Computed values

Task: estimate the AM05 result for Fe2O3 (R-3c).
Answer: magnetization M 0.4 μB/atom
Experiment gives it a saturation moment per atom of 0.002 μB (α (hematite), in a saturating field, along perpendicular to [111], weak ferromagnetic moment of canted antiferromagnet).

Q: What does LDA give for a 2D slab of TaSe₂ (#194) (1 layer)?
A: The N(E) within ~0.2 eV of E_F is 0.818 states/eV per atom.